Calculated properties

The P_N defect (site 2 of 4) in In1 N8 Sc4 Y3 (P-4m2, no. 115) (1 in 16) was studied in DD-r2SCANH, where its calculated width of the largest electronic gap close to EF equals 0.943 eV and its calculated HOMO-LUMO energy gap ΔEHL equals 0.943 eV.
The Na_Ba defect in barium zirconate (I4/mcm, no. 140) (12.5% Na) was studied in DFT (PBEsol), where its a equals 5.894 Å, its unit-cell parameter c equals 8.362 Å, its mean dopant–neighbour distance over the 12 closest atoms equals 2.996 Å and its relative change in volume per atom equals -0.335 %.
As substituting for Co in C15 NbCo2 (Fd-3m) (1 in 16) was studied in HSE06 hybrid DFT, where its DOS near EF (about ±0.4 eV) equals 0.708 states/eV per atom.
A slab model of the (110) surface of Ag5 Mg4 Zn1 (about 9 Å thick, with In for the outermost Mg) was studied in HSE06 hybrid DFT, where its calculated VBM–CBM gap equals 0.0 eV.
As4 Be1 Ge2 Zn1 (C2, no. 5) was studied in DFT (PBEsol) (remark: doubtful), where its CBM effective mass equals 0.22 mₑ.
Within HSE06 hybrid DFT, the Vac_K⁰ defect in K2 Mg1 Sn1 Te4 (I-42m, no. 121) (32-atom cell) is found to have a calculated width of the largest electronic gap close to EF of 1.484 eV and a highest spin moment of any atom of 0.055 μ_B.
Mg3Pd2AuGa3 (P-62m) was studied in r2SCAN meta-GGA (remark: doubtful), where its DOS near EF (about ±0.4 eV) equals 0.291 states/eV per atom.
The Pd_Au defect in Ag3 Au2 La3 (P31m, no. 157) (1 in 6) was studied in r2SCAN+SOC (remark: doubtful: it includes the strain energy of another functional's geometry), where its substitution energy equals 0.1 eV.
The Ge_Ga defect in F6 Ga1 Ni1 (R-3, no. 148) (1 in 4) was studied in DFT (PBEsol), where its DOS near EF (about ±0.4 eV) equals 0.315 states/eV per atom, its spin polarisation near the Fermi level equals 6.99 %, its total magnetic moment per cell equals 5.673 μ_B and its highest spin moment of any atom equals 1.819 μ_B.
Within DFT (PBEsol), the (110) surface of HfMoSi4 (P4/mmm) (4.5 Å film) is found to have a surface formation energy of 1.9 J m-2.
Within DFT (PBEsol), the Vac_Au⁰ defect in Au1 Ca1 Ge1 Zn2 (I4mm, no. 107) (25-atom cell) is found to have a DOS near EF (about ±0.4 eV) of 0.363 states/eV per atom.
Within SCAN, the Baᵢ⁰ defect in Ba1 K1 Sb1 (P31m, no. 157) (27-atom cell) (remark: doubtful: the moment doesn't fit the electron count, so bands are partly filled on this k-mesh) is found to have a total magnetic moment per cell of 1.766 μ_B and a highest spin moment of any atom of 0.099 μ_B.
The N_C⁰ defect in C1 Cr1 N1 Nb1 (R3m, no. 160) (28-atom cell, from the pure elements) was studied in r2SCAN meta-GGA, where its formation energy equals -1.1 eV.
The (101) surface of Zr4GeSi (P4/mcc) (4.1 Å film) was studied in PET-OMat-S (machine-learned potential), where its surface formation energy equals 1.8 J m-2.
Within DFT-LDA, Al1 Nb6 V1 (Pm-3, no. 200) is found to have a DOS near EF (about ±0.4 eV) of 1.084 states/eV per atom.
Within HSE03, CoPt2 (I4/mmm) is found to have a DOS near EF (about ±0.2 eV) of 0.349 states/eV per atom, a spin polarisation near the Fermi level of -11.26 % and a highest spin moment of any atom of 2.396 μ_B.